When cyclo[CH2CHCHCHCHCH](ads) on Mo(111) is calculated with RPBE//rev-vdW-DF2 (remark: the same calculation in rev-vdW-DF2 missed its lab check), the E_form using CH4 gas and H2 gas as references is 6.60 eV. We ran RPBE on fcc platinum and found that its change in equilibrium volume relative to rev-vdW-DF2 is 2.9 %. We ran rev-vdW-DF2 on the reaction cyclo[C(CH2CH3)(SiH3)CHCHCHCH]* → (EtCp)* + SiH3* on Si-terminated CoSi2(111) (remark: this method missed its lab check) and found that its activation energy from the adsorbed reactant is 0.72 eV and its saddle-point energy with respect to the gaseous reactant is 0.12 eV. When tantalum(IV) iodide (P-1, #2) is calculated with rev-vdW-DF2 (remark: not checked against measurements), the Gibbs free energy of formation at 200 °C from solid Ta and I2 gas at 1 bar (harmonic approximation) is -0.432 eV/atom, the Gibbs free energy of formation at 300 °C from solid Ta and I2 gas at 1 bar (harmonic approximation) is -0.370 eV/atom and the Gibbs free energy of formation at 400 °C from solid Ta and I2 gas at 1 bar (harmonic approximation) is -0.309 eV/atom. We ran rev-vdW-DF2 on the step in which adsorbed CH2CH and adsorbed O react to give adsorbed CH2C and adsorbed OH on Rh(111) and found that its stretched C-H bond length in the TS geometry (bond breaking) is 1.40 Å, its r(H···O) of the newly forming bond in the transition structure is 1.33 Å, its rigid-slab imaginary frequency at the first-order saddle point, given as a positive number is 1617 cm-1, its q_Bader(ads) at the TS is -0.85 e and its E_ZPE(TS) − E_ZPE(IS) is -0.14 eV. When an O atom (bonded to 1 In and 4 Zn at 1.97 to 2.29 Å) in amorphous In-Zn oxide (In:Zn = 1:5) (defect-free, quenched sample 2) is calculated with HSE06 on r2SCAN geometries (remark: such values missed their lab check; a learned potential made the glass), the ¹⁷O NMR quadrupolar coupling parameter C_Q is -1.77 MHz. We ran DFT-PBEsol on sphalerite-type AlN with Li and Ti occupying 4.17% and 8.33% of the cation sublattice, respectively (fully relaxed, single Al42Ti4Li2N48 SQS) (remark: the same calculation in HSE06 missed its lab check) and found that its calculated E_gap (counting any defect levels) is 1.1 eV. When an O atom (neighbours Ga at 1.87 Å (which has 4 O), Ga at 1.92 Å (4 O), In at 2.32 Å (6 O); 1.72 Å from the defect) at an O vacancy (charge +1; the missing O was bonded to 3 Ga; nearest metals Ga at 1.8 Å, Ga at 2.0 Å, Ga at 2.5 Å, In at 3.4 Å and Ga at 3.9 Å) in amorphous indium gallium oxide with an atomic In:Ga ratio of 1:1 is calculated with HSE06 on r2SCAN geometries (remark: a learned potential made the glass; it may ionize in a larger cell; this form is never the stable one in HSE06), the spin-up minus spin-down s-electron count in the atomic PAW sphere is 0.011 electrons and the atomic p spin population (PAW sphere) is 0.038 electrons. When gaseous ReO3F (name: fluorotrioxorhenium) is calculated with binary-encounter-Bethe (BEB) theory on Hartree-Fock orbitals with an ωB97M-V threshold (remark: not checked against measurements; Hartree-Fock's electronic state may differ from DFT's), the electron-impact ionization rate constant (Maxwellian EEDF, T_e = 2 eV) is 2.9e-17 m³/s, the electron-impact ionization rate constant (Maxwellian EEDF, T_e = 3 eV) is 4.2e-16 m³/s, the electron-impact ionization rate constant (Maxwellian EEDF, T_e = 5 eV) is 4.4e-15 m³/s and the electron-impact ionization rate constant (Maxwellian EEDF, T_e = 10 eV) is 3.4e-14 m³/s. We ran HSE06 on r2SCAN geometries on a Zn atom (neighbours O at 1.89 and 1.93 Å; H at 1.68 and 1.75 Å; nearest metal Ga at 3.15 Å; 1.68 Å from the defect) at an O vacancy holding two H (charge +1; as two H on metals; the missing O was bonded to 1 Ga and 2 Zn; nearest metals Zn at 1.8 Å, Ga at 2.2 Å, Zn at 2.5 Å, Zn at 3.3 Å and Ga at 3.7 Å) in low-density amorphous InGaZnO4 (5.53 g/cm³) (remark: a learned potential made the glass; the structure isn't a minimum in HSE06; this form is never the stable one in HSE06) and found that its spin-up minus spin-down s-electron count in the atomic PAW sphere is -0.014 electrons, its atomic p spin population (PAW sphere) is 0.013 electrons and its spin-up minus spin-down d occupation in the atom's PAW sphere is 0.052 electrons. When an isolated pair of neutral P and Ag atoms (lowest electronic state found, relative to the separate atoms) is calculated with scalar-relativistic PBE0 (remark: not checked against measurements), the pair potential V(r) at r = 0.6 Å is 746.7 eV, the pair potential V(r) at r = 0.7 Å is 457.2 eV, the pair potential V(r) at r = 0.8 Å is 283.2 eV, the pair potential V(r) at r = 0.9 Å is 171.0 eV, the pair potential V(r) at r = 1 Å is 104.4 eV and the pair potential V(r) at r = 1.1 Å is 64.79 eV. When an O atom (bonded to 3 In; 2.59 Å from the defect) at an O vacancy (charge 0; the missing O was bonded to 3 In; nearest metals In at 1.8 Å, In at 1.8 Å, In at 3.0 Å, In at 3.2 Å and In at 3.5 Å) in amorphous indium gallium zinc oxide with an atomic ratio of In:Ga:Zn = 10:1:1 is calculated with HSE06 on r2SCAN geometries (remark: such values missed their lab check; a learned potential made the glass), the ¹⁷O NMR quadrupolar coupling parameter C_Q is 3.04 MHz. When the Σ = 51 (117) STGB (tilt axis [1-10]) in fcc-Ag is calculated with RPBE (remark: not checked against measurements; the cut leaves faces that lie above the crystal's plain ones), the work of separation of the interface is 1.07 J m⁻². When NiPdAs (P-62m, #189) is calculated with DFT-r2SCAN, the unit-cell edge length a is 6.174 Å and the cell length c is 3.756 Å. When the etch step (*O)2Si(OH)2 + HF(g) → (*O)2SiF(OH) + H2O(g) (HF replacing OH, with a neighbouring group of the surface as the proton's relay) on amorphous SiO2 with 4.1 OH per nm² (at a site where one Si atom starts bonded to O at 1.60, O at 1.63, O at 1.64, O at 1.64 Å, 1.45 nm² cell) is calculated with HSE06-D3(BJ)//r2SCAN+rVV10 (remark: r2SCAN+rVV10 missed its lab check on barriers; one patch of a glass that a learned potential made; one site of one small amorphous model; the surface is metastable, as it has a lower form), the ΔE‡ relative to the adsorbed state is 0.99 eV, the ΔE_TS (relative to the separated reactants) is 0.25 eV and the reverse barrier from the adsorbed products is 0.45 eV. We ran ωB97M-V//ωB97X-D3(BJ) on cleavage of the SiO–F bond in gas-phase SiOF (remark: not checked against measurements) and found that its energy required to break the bond at T = 0 K is 3.48 eV. When CHNH adsorbed on Ni/Si-terminated NiSi(010) (axes b < a < c) is calculated with optB88-vdW//rev-vdW-DF2 (remark: the same calculation in rev-vdW-DF2 missed its lab check), the formation energy (gas-phase references: CH4, NH3, H2) is 0.67 eV. When Mg-doped polar orthorhombic ZrO2 (Pca2₁) with Mg on 3.12% of cation sites and charge-compensating vacancies on 1.56% of O sites (0% biaxial strain relative to the polar phase's (001) plane, lowest-energy orientation for this phase, one Zr31MgO63 SQS cell) is calculated with r2SCAN+rVV10 (remark: not checked against measurements), the shortest lattice parameter of the pseudocubic cell is 5.059 Å, the b_pc (a_pc ≤ b_pc ≤ c_pc) is 5.094 Å and the largest pseudocubic lattice parameter is 5.261 Å. We ran r2SCAN+rVV10 on a substrate-free ZrO2 film with a thickness of 8 cation layers, cut parallel to the (011) plane of the polar Pca21 crystal (polar axis [001], (1×2) surface cell of 76 Å² with 1 × (F⁻ adsorbed on the P+ surface, F substituted for O on the P− surface)) (remark: not checked against measurements; includes the effect of the field from its faces' net charge; it may have no barrier to the lower form; only metastable) and found that its area-normalized excess energy ΔE/2A (average of both faces, relative to the crystal and free HF and H2O at 0 K) is 1.487 J m⁻², its ΔE vs. bulk m-phase (P21/c) and free HF and H2O at 0 K is 473.6 meV per cation and its energy relative to the most stable structure found for this film is 11 meV per cation. When an O vacancy with added H near the Si4O5N2/Si(001) interface (in the amorphous Si4O5N2, 0.3 Å away from interface 1) is calculated with HISS (remark: one site in one model; not checked against measurements), the hydrogen binding energy (positive when bound, relative to the free atom) for a charge-conserving reaction at q = 0 is 1.95 eV, the binding energy E_b with respect to a free H atom (E_F at the Si VBM, E_b > 0 if bound) is 2.81 eV and the binding energy E_b with respect to a free H atom (E_F at Si mid-gap, E_b > 0 if bound) is 2.11 eV. We ran scalar-relativistic MP2 on a pair of neutral Br and Zr atoms in vacuum (lowest-energy electronic solution found, head-on encounter, energy as E_CM) (remark: not checked against measurements; less sure, as one determinant describes the pair poorly) and found that its classical turning point at 1 eV is 1.858 Å. When the reaction CCN* → CN* + C* on Si-terminated NiSi2(111) is calculated with r2SCAN+rVV10//rev-vdW-DF2 (remark: not checked against measurements), the Δ_rE for separately adsorbed species is 1.45 eV. When gaseous TaO(NH2)2 (name: diamidooxotantalum) is calculated with binary-encounter-Bethe (BEB) theory on Hartree-Fock orbitals with an ωB97M-V threshold (remark: not checked against measurements; Hartree-Fock's electronic state may differ from DFT's), the maximum total electron ionization cross section σ_max is 10.9 Å² and the electron ionization (EI) cross-section peak energy is 80 eV. When the gas-phase reaction TiCp(NMe2)3 → TiCpH(NMe2)2 + MeN=CH2 is calculated with transition-state theory on ωB97M-V//PBE0-D3(BJ) (remark: not checked against measurements), the log10 of the high-pressure-limit rate constant in s⁻¹ at 200 °C is -11.1, the log10 of the high-pressure-limit rate constant in s⁻¹ at 300 °C is -7.0 and the log10 of the high-pressure-limit rate constant in s⁻¹ at 400 °C is -4.1. We ran HSE06 on r2SCAN geometries on an In atom (bonded to 5 O at 2.05 to 2.20 Å) in amorphous In-Ga-Zn oxide (In:Ga:Zn = 2:1:1) (defect-free, quenched sample 1) (remark: such values missed their lab check, which had only other elements; a learned potential made the glass) and found that its ¹¹⁵In nuclear quadrupole coupling constant (C_Q) is 239 MHz. We ran r2SCAN+rVV10 on a rearranged form of amorphous Si3N4 with F and NH, after replacing 1.7 N per nm² by 3 F each (1.16 nm² surface cell) (remark: a rebuilt layer, which a real surface needn't reach; from a provisional projection; one patch of a glass that a learned potential made) and found that its average ICOHP of the F-Si bonds for added F coordinated to 1 Si is -9.06 eV and its mean fluorine–silicon bond order (ICOBI) for added fluorine bound to 1 Si is 0.68. We ran r2SCAN with HSE06 band edges on the P(O) defect in ordered Hf0.5Zr0.5O2 (P21, #4) (ordered alloy, substitution at a 2a site surrounded by 2 zirconium, 1 hafnium and 1 oxygen atoms on average 2.21 Å away, atoms exchanged with the pure elemental phases) (remark: not checked against measurements) and found that its defect formation enthalpy with the Fermi energy at midgap is 8.05 eV and its defect charge state q (E_F at midgap) is 1 e. We ran r2SCAN-D4/SMD//B3LYP-D4 on In–P bond cleavage in In(OH)2(H2O)-PH2 (a cluster model of InP) by HF in aqueous solution (3 extra explicit H2O, [etchant] = 1 M, incoming ligand coordinates to the metal first) (remark: this method missed its lab check; no saddle was found, so a constrained structure stands in for it; includes the metal's uptake of water; the metal may hold too few waters) and found that its Gibbs free energy of TS2 (In–F bond formation) relative to the separated reactants at 25 °C is 31.1 kJ mol⁻¹. When the reaction CHNH(a) → HCN(a) + H(a) on IrSi(011), Si termination, b < a < c axis convention is calculated with r2SCAN+rVV10//rev-vdW-DF2 (remark: not checked against measurements), the Δ_rE for separately adsorbed species is 0.60 eV. We ran rev-vdW-DF2 on substitutional Ga at a site 4.6 Å below the Ta(110) surface (remark: this method missed its lab check on pure metals) and found that its substitutional impurity formation energy (μ_Ga set by gaseous GaH3 minus 3/2 H2, μ_Ta by bulk solid Ta) is -1.74 eV. When a free-standing (001) film of 6 cation layers cut from polar orthorhombic (Pca21) HfO2 (polar axis c, 1×2 cell, with 2 × (OH⁻ added on the positive face and H⁺ added on the negative face), doped with 2 Lu for Hf and 1 O vacancy per 52 Å² cell, dopants in the outermost cation layer at the polarization's positive face) is calculated with r2SCAN on r2SCAN+rVV10 geometries (remark: not checked against measurements; includes a lasting rearrangement of the host), the solution energy (taking up bixbyite Lu2O3 and giving off monoclinic HfO2) is -0.057 eV per Lu. We ran DFT-HSE06 on interstitial F in a stack of orthorhombic Hf0.5Zr0.5O2 between TiN(111) electrodes with 5.6 more O per nm² (in the electrode, 1.6 Å from interface 1, 6.3×10¹³ cm⁻²) (remark: one site in one model; the defect moves or rebonds away from this site; run without spin) and found that its fluorine Bader charge is -0.89 e.